According to optB88-vdW on rev-vdW-DF2 geometries, an ordered monolayer of the phosphonic acid C12H27O3P (R-PO(OH)2 → RPO3H* + ½ H2, R = dodecyl) on (111) face of bare rhodium (coverage 4.02 molecules nm⁻², 1 per surface cell) (remark: not checked against measurements) has a monolayer formation energy per molecule from the uncoated substrate and the vapor (negative values favorable) of -2.92 eV.
At the r2SCAN ΔSCF on r2SCAN+rVV10 geometries level, a C atom (in C2H6N; bonded to 3 H and N; C-N 1.45 Å) of reacted SiMe2(NMe2)2 (split into C4H12NSi (on Hf and O) and C2H6N (on Hf)) on clean (1̄11) face of HfO₂ in the monoclinic phase (at a coverage of 0.76/nm²) (remark: its lab check passed, but had no case like this; other products may be lower) shows a binding energy Eb of the carbon 1s level with respect to the vacuum level of the surface without adsorbates (calibrated to one measured line) of 290.43 eV.
At the r2SCAN on HSE06 geometries level, B on C's site next to a vacancy of C in 4H-SiC (space group P63mc) (4H polytype, charge 0, spin 1/2, on the quasi-cubic site of C and the quasi-cubic site of C, about C1 symmetry, nucleus: Si with 2 C at 1.87 Å and 1 B at 1.92 Å, 3.23 Å from the atom with the most spin) (remark: the isotropic part lacks core polarization) shows an isotropic ²⁹Si hyperfine parameter A_iso of -103 MHz and a ²⁹Si anisotropic hyperfine parameter b (with A∥ = a + 2b) of -10.8 MHz.
At the DFT (PBEsol) level, the band of the Hf-Cl stretch of Cl bonded to Hf (one mode per cell) at the reacting site after the step N-H* + HfCl4 → N-HfCl3* + HCl on AlN(101̄0) slab with a single H adsorbed on every top-layer N and a single NH₂ on every top-layer Al (cell area 0.9 nm²) (remark: not checked against measurements; the product may have lower forms; less sure, as it couples to atoms that were held) shows an IIR per cell (E ⊥ surface) of 29 km/mol.
According to PBE0-D3(BJ) on r2SCAN+rVV10 geometries, the reaction Si-N + NH3 → Si-NH2 + H-N of one molecule with one Si-N bond in Si₅₂N₅₆H₁₆ supercell representing Si-rich amorphous SiN:H with 13 at% H (at one 1.75 Å bond picked for a low transition state, with the attacked Si bonded to 3 N and 1 Si, and the leaving N to 1 H and 2 Si at angles of 109° and 123° to the bond) (remark: the same calculation in r2SCAN+rVV10 missed its lab check on reaction energies; the glass is a bond-switching model; the attacked bond doesn't fully break) has a reaction energy relative to the gas-phase molecule and the pristine glass (negative = exothermic) of -0.49 eV.
According to PBEsol + Landauer transport, the fcc Cu(001) / bcc Mo(001) junction (bottom layer named first, 8:5 surface-cell coincidence, residual strain ≤ 0.8%, close-packed rows at 18° to those of the preceding crystal) (remark: the same calculation in r2SCAN missed its lab check; an idealized interface) has a resistance–area product (RA) of 1.01 fΩ m², an average electron reflection coefficient, incident from the bottom Cu of 51.8 %, a 1 − T̄ for electrons incident from the upper Mo (T̄ = mean transmission probability) of 57.5 % and a G/A (Landauer) of 0.5396 ×10¹⁵ S/m².
At the rev-vdW-DF2 level, a 5-layer MoS₂ film in the AbA/BcB/CaC/AbA/BcB configuration (sites labeled bottom to top, uppercase for anions and lowercase for cations) (remark: not checked against measurements) shows a van der Waals gap between the facing atomic planes of layers 1 and 2 from the bottom of 3.019 Å, a van der Waals gap between the facing atomic planes of layers 2 and 3 from the bottom of 3.018 Å, a van der Waals gap between the facing atomic planes of layers 3 and 4 from the bottom of 3.018 Å and a van der Waals gap between the facing atomic planes of layers 4 and 5 from the bottom of 3.019 Å.
At the RPBE//r2SCAN+rVV10 level, the reaction H* + Cl* → HCl(g) (recombinative desorption) at the two atoms of one dimer (Ge-H and Sn-Cl) on H-terminated Ge(001)-(2×1) except at the reaction site (2.56 nm² surface cell) (remark: r2SCAN+rVV10 missed its lab check on barriers) shows a forward activation energy of 1.47 eV, an Eb,rev referenced to the adsorbed products of 0.13 eV and an energetic span of the reaction path, desorption included (largest rise from any state to a later one) of 1.47 eV.
According to harmonic transition-state theory on r2SCAN+rVV10//rev-vdW-DF2, the reaction HBr* + O* → OH* + Br* on Si-terminated hexagonal MoSi2(10-11) (remark: the same calculation in rev-vdW-DF2 missed its lab check on barriers) has a lg(kf/s⁻¹) at 200 °C, site-normalised, unit coverages of 10.5, a lg(kf/s⁻¹) at 300 °C, site-normalised, unit coverages of 10.8 and a lg(kf/s⁻¹) at 400 °C, site-normalised, unit coverages of 11.0.
At the ωB97M-V/SMD//B3LYP-D4 level, the intermediate in the aqueous cleavage of the B-O bond of [B(OH)2F-OSiH3]⁻ (a cluster model of borosilicate glass) by H3PO4 (3 further explicit waters, etchant at 1 mol/L, dissociative path; at this point: with the bond broken and nothing in its place) shows an IAO atomic charge at the B centre of 1.06 e and a q_IAO(leaving O) of -0.89 e.
According to DFT (PBEsol), a (001) superlattice of anatase TiO2 and GeO2 (1 and 1 cation planes in turn, stress-free, space group I-4m2, the ideal anatase cell's axes a ≤ b, single domain at 0 K and fixed strain) (remark: the same calculation in r2SCAN+rVV10 missed its lab check) has an average static dielectric constant of 17.3, a static εr normal to the layers of 13.1, a static dielectric constant ε0 in the a direction of 19.4, a b-axis static k value of 19.4 and a total (ionic + electronic) dielectric constant in the c direction of 13.1.
At the rev-vdW-DF2 level, the reaction SiI2* → SiI* + I* on Si-terminated C54-TiSi2(111) precovered with 17.6 Si per nm² (1.36 nm² cell) (remark: this method missed its lab check on clean surfaces' barriers; the layer has a lower arrangement that the search missed; the surface itself rearranges; the layer rearranges into a lower form than its reference; the search may have missed a lower arrangement of the layer; the clean surface's value is doubtful) shows a change in apparent activation energy relative to the clean surface, both measured from the gas phase of -0.82 eV.
At the binary-encounter-Bethe (BEB) theory on Hartree-Fock orbitals with an ωB97M-V threshold level, gaseous Rh(iPr-amd)(CO)2 (name: dicarbonyl(N,N'-diisopropylacetamidinato)rhodium) (remark: not checked against measurements; Hartree-Fock's electronic state may differ from DFT's) shows a Maxwellian EII rate coefficient at kT_e = 2 eV of 9e-16 m³/s, a Maxwellian EII rate coefficient at kT_e = 3 eV of 6.2e-15 m³/s, a Maxwellian EII rate coefficient at kT_e = 5 eV of 3.9e-14 m³/s and a Maxwellian EII rate coefficient at kT_e = 10 eV of 2.1e-13 m³/s.
According to LC-ωPBE-D3(BJ)/SMD//B3LYP-D4, the aqueous oxidation of the Si-H bond of Si(SiH3)3-H (a cluster model of silicon) by H2O2 with H3O⁺ (concerted oxidation pathway, 3 extra explicit waters, 1 mol L⁻¹ pre-associated etchant) (remark: this method missed its lab check) has a ΔG of the reactant complex vs. separated reactants (25 °C) of 19.2 kJ/mol, a free energy of activation relative to isolated reactants at 25 °C for silicon–oxygen and hydrogen–oxygen bond formation with silicon–hydrogen and oxygen–oxygen bond cleavage and transfer of 2 H of 160.8 kJ/mol and a ΔGPC relative to isolated reactants (T = 25 °C) of -386.4 kJ/mol.
According to ωB97M-V//ωB97X-D3(BJ), the reaction Si₂H₅(g) + e⁻ → SiH₃SiH⁻(g) + H(g) (remark: not checked against measurements) has a thermochemical threshold at 0 K of 1.38 eV.
According to ωB97M-V//ωB97X-D3(BJ), the gas-phase dissociation Mo(CO)(N2)⁺ → Mo(CO) + N2⁺ (remark: not checked against measurements; unsure, as CCSD(T) disagrees) has a dissociation energy at 0 K of 10.58 eV.